Calculated properties

compound; case; functional; remark; bulk-referenced EA on the higher-vacuum-level side of the slab [eV]; electron affinity from the bulk CBM at the surface with the lower vacuum level [eV]
m-Hf0.5Zr0.5O2 (011) slab in vacuum (P21/c, 8 cation layers); alternating Hf and Zr planes, 1 × (2 N substituted for 3 O) per 38 Å² cell on each surface; r2SCAN+rVV10; "not checked against measurements; the k-mesh can miss a band edge"; 1.09; 1.05